DFT results

monoclinic Ta3W2Mo [Pm], Va_W^× defect (8-fold site), supercell size: 36 atoms by hybrid DFT (HSE06) -> electronic density of states near the Fermi level (within about 0.4 eV) 0.691 states/eV per atom
tetragonal La6YS8 [I4/mmm], Va_S^× defect (6-fold site), supercell size: 30 atoms by HSEsol -> electronic density of states near the Fermi level (within about 0.4 eV) 0.317 states/eV per atom
tetragonal PdNi6 [I4/mmm], Cd_Pd defect, 1-in-5 replacement by DFT (r2SCAN) -> electronic density of states near the Fermi level (within about 0.4 eV) 1.163 states/eV per atom, spin polarisation of the electronic states near the Fermi level -73.54 %, total spin moment ms of the cell 23.2 μB, highest spin moment of any atom 0.825 μB
tetragonal Sr2Pd3AlSi4 [P-4m2], Al_i^× defect, supercell size: 30 atoms by r²SCAN+SOC -> electronic density of states near the Fermi level (within about 0.4 eV) 0.316 states/eV per atom
tetragonal Hf2VPd9 [P4/mmm], Pd_Hf^× defect, supercell size: 24 atoms by HISS -> electronic density of states near the Fermi level (within about 0.4 eV) 0.365 states/eV per atom, spin polarisation of the electronic states near the Fermi level 6.71 %, total spin moment ms of the cell 3.72 μB, highest spin moment of any atom 2.181 μB
SnSTe [R3m], Pb substituting for Sn (3-fold site), 1 in 8 by hybrid DFT (HSE06) -> electronic density of states near the Fermi level (within about 0.4 eV) 0.217 states/eV per atom
PdAl2 [Pnma], Li substituting for Pd, 1 in 8 by DFT (PBEsol) -> electronic density of states near the Fermi level (within about 0.4 eV) 0.252 states/eV per atom
TiMoCN [P63mc], S substituting for N, 1 in 8 by DFT (PBEsol) -> electronic density of states near the Fermi level (within about 0.4 eV) 0.627 states/eV per atom, spin polarisation of the electronic states near the Fermi level 1.76 %, total spin moment ms of the cell 4.692 μB, highest spin moment of any atom 0.359 μB
orthorhombic Pd5CuIn2 [Pbam], Pt_Cu defect, 1-in-4 replacement by r²SCAN+SOC -> electronic density of states near the Fermi level (within about 0.4 eV) 0.487 states/eV per atom
L12 Pt3Ag [Pm-3m], Sn substituting for Ag, 1 in 8 by BLYP -> electronic density of states near the Fermi level (within about 0.4 eV) 0.847 states/eV per atom
trigonal TaSn3S2Se6 [P3m1] by HSE06+D3(BJ) -> electronic density of states near the Fermi level (within about 0.4 eV) 0.172 states/eV per atom
hexagonal Y4ZnN3 [P63/mmc], Va_N^× defect (site 1 of 2), supercell size: 48 atoms by r²SCAN+D3(BJ) -> electronic density of states near the Fermi level (within about 0.4 eV) 0.439 states/eV per atom